DFT results

According to HSE06 on r2SCAN geometries, an O atom (bonded to 2 In and 2 Zn; 3.22 Å from the defect) at an O vacancy holding one H (charge +1; as H on metal; the missing O was bonded to 2 In and 1 Zn; nearest metals In at 1.7 Å, In at 2.4 Å, Ga at 3.1 Å, Zn at 3.3 Å and In at 3.6 Å) in low-density amorphous InGaZnO4 (4.75 g/cm³) (remark: such values missed their lab check; a learned potential made the glass) has an oxygen-17 quadrupolar coupling C_Q of 2.90 MHz. At the HISS level, interstitial O (O(i)) in α-quartz silicon dioxide (space group P3221) (net spin 1 μB at charge -1 and 0 μB at charge -2, in a metastable form at charge -2) (remark: this method missed its lab check) shows a (1−/2−) charge transition level above the VBM of 5.37 eV and a (1−/2−) charge transition level below the CBM of 3.61 eV.